Within DFT-r2SCAN, MnFeGa (Pnma) is found to have a site-projected magnetic moment of Mn of 3.38 Bohr magnetons, a site-projected magnetic moment of Fe of 2.63 Bohr magnetons and a site-projected magnetic moment of Ga of -0.13 Bohr magnetons.
rhombohedral RbTl$_2$CrBr$_6$ (R-3, no. 148) was studied in r2SCAN+U+rVV10, where its site-projected magnetic moment of Cr equals 2.90 Bohr magnetons.
trigonal CsRbNbF$_6$ (P-31c, no. 163) was studied in DFT-r2SCAN, where its site-projected magnetic moment of Nb equals 0.48 Bohr magnetons.
Within r2SCAN+rVV10, monoclinic TlCa$_2$PuCl$_8$ (P2/m, no. 10) is found to have a site-projected magnetic moment of Pu of 4.70 Bohr magnetons.
Within r2SCAN+rVV10, monoclinic C$_{14}$H$_{10}$CuN$_6$O$_4$ (Cc, no. 9) is found to have a site-projected magnetic moment of Cu of 0.69 Bohr magnetons.
LaUPu2O8 (Pmmm) was studied in DFT-r2SCAN, where its site-projected magnetic moment of U equals 0.73 Bohr magnetons and its site-projected magnetic moment of Pu equals 3.72 Bohr magnetons.
rhombohedral TlIn$_2$NpBr$_6$ (R3, no. 146) was studied in r2SCAN+U, where its site-projected magnetic moment of Np equals 3.77 Bohr magnetons.
trigonal Cs$_3$KHg$_2$F$_9$ (P-3m1, no. 164) was studied in DFT-r2SCAN, where its site-projected magnetic moment of Hg equals 0.17 Bohr magnetons.
Within r2SCAN+U, orthorhombic CeAmZr$_2$O$_7$ (Imma, no. 74) is found to have a site-projected magnetic moment of Ce of 0.92 Bohr magnetons and a site-projected magnetic moment of Am of 5.43 Bohr magnetons.
tetragonal EuMg$_2$H$_6$ (P4/mmm, no. 123) was studied in DFT-r2SCAN, where its site-projected magnetic moment of Eu equals 6.69 Bohr magnetons.
Within r2SCAN+rVV10, EuZrI6 (C2/c) is found to have a site-projected magnetic moment of Eu of 6.82 Bohr magnetons and a site-projected magnetic moment of Zr of 0.10 Bohr magnetons.
tetragonal Ba$_5$In$_2$Sb (I4/mcm, no. 140) was studied in DFT-r2SCAN, where its site-projected magnetic moment of In equals 0.08 Bohr magnetons.
Within DFT-r2SCAN, tetragonal CrRh$_2$O$_6$ (P4$_2$/mnm, no. 136) is found to have a site-projected magnetic moment of Cr of 1.76 Bohr magnetons and a site-projected magnetic moment of Rh of -0.41 Bohr magnetons.
Rb2LiCeI6 (Fm-3m) was studied in r2SCAN+U, where its site-projected magnetic moment of Ce equals 1.02 Bohr magnetons.
Within r2SCAN+rVV10, C20H8CoN6S8 (P-1) is found to have a site-projected magnetic moment of Co of 1.03 Bohr magnetons.
CaMnNiP₂ (I4̄m2, tetragonal) was studied in DFT-r2SCAN, where its site-projected magnetic moment of Ca equals 0.03 Bohr magnetons, its site-projected magnetic moment of Mn equals 3.16 Bohr magnetons, its site-projected magnetic moment of Ni equals 0.12 Bohr magnetons and its site-projected magnetic moment of P equals -0.07 Bohr magnetons.
cubic MoMnRhGe (F-43m, no. 216) was studied in DFT-r2SCAN, where its site-projected magnetic moment of Mo equals -1.07 Bohr magnetons, its site-projected magnetic moment of Mn equals 3.28 Bohr magnetons and its site-projected magnetic moment of Rh equals 0.11 Bohr magnetons.
orthorhombic CsNiFeF$_6$ (Imma, no. 74) was studied in r2SCAN+U, where its site-projected magnetic moment of Ni equals -1.73 Bohr magnetons and its site-projected magnetic moment of Fe equals 4.07 Bohr magnetons.
Within DFT-r2SCAN, orthorhombic Fe$_2$Co$_3$Zn (Cmmm, no. 65) is found to have a site-projected magnetic moment of Fe of 3.03 Bohr magnetons and a site-projected magnetic moment of Zn of -0.07 Bohr magnetons.
hexagonal Pu(BF$_4$)$_3$ (P6$_3$/m, no. 176) was studied in DFT-r2SCAN, where its site-projected magnetic moment of Pu equals 4.52 Bohr magnetons.
monoclinic Ce$_2$UTaN$_4$ (P2/m, no. 10) was studied in DFT-r2SCAN, where its site-projected magnetic moment of U equals 0.95 Bohr magnetons.
triclinic BaRuF$_6$ (P-1, no. 2) was studied in DFT-r2SCAN, where its site-projected magnetic moment of Ru equals 1.16 Bohr magnetons.
Within DFT-r2SCAN, rhombohedral Fe$_4$CoGe$_2$ (R-3m, no. 166) is found to have a site-projected magnetic moment of Co of 1.20 Bohr magnetons and a site-projected magnetic moment of Ge of -0.05 Bohr magnetons.
Within r2SCAN+U, monoclinic Na$_3$Y$_2$CrO$_6$ (C2/m, no. 12) is found to have a site-projected magnetic moment of Cr of 2.52 Bohr magnetons.
Within r2SCAN+U, Y2FeCrO6 (P21/c) is found to have a site-projected magnetic moment of Fe of 3.97 Bohr magnetons and a site-projected magnetic moment of Cr of -2.33 Bohr magnetons.
Within r2SCAN+U, tetragonal Na$_2$MoF$_6$ (P4$_2$/mnm, no. 136) is found to have a site-projected magnetic moment of Mo of 1.11 Bohr magnetons.
Within r2SCAN+U, BaCuPdF6 (C2) is found to have a site-projected magnetic moment of Cu of -0.81 Bohr magnetons and a site-projected magnetic moment of Pd of 1.40 Bohr magnetons.
orthorhombic Sc$_4$SnSbN (Cmcm, no. 63) was studied in DFT-r2SCAN, where its site-projected magnetic moment of Sn equals -0.05 Bohr magnetons, its site-projected magnetic moment of Sb equals -0.04 Bohr magnetons and its site-projected magnetic moment of N equals -0.04 Bohr magnetons.
tetragonal Ti$_2$CoIr$_2$AuAl$_2$ (P-4m2, no. 115) was studied in DFT-r2SCAN, where its site-projected magnetic moment of Ti equals 0.05 Bohr magnetons and its site-projected magnetic moment of Co equals 1.64 Bohr magnetons.
Within DFT-r2SCAN, cubic Ba$_2$ZnSbO$_6$ (Fm-3m, no. 225) is found to have a site-projected magnetic moment of O of 0.16 Bohr magnetons.
monoclinic CaAg$_2$CoF$_6$ (P2$_1$/c, no. 14) was studied in r2SCAN+U, where its site-projected magnetic moment of Co equals 2.65 Bohr magnetons.
ZrRu4Zn2Ge (P4/mmm) was studied in DFT-r2SCAN, where its site-projected magnetic moment of Zr equals -0.05 Bohr magnetons and its site-projected magnetic moment of Ru equals 0.28 Bohr magnetons.